{"compound": "PdPtIn3", "space_group": "P2/m", "method": "r2SCAN", "average Pd-site bond length (10 nearest neighbors) [Å]": 2.872}
{"compound": "In6AgPdNi4", "space_group": "P2/m, no. 10", "method": "r2SCAN", "average Pd-site bond length (10 nearest neighbors) [Å]": 2.691}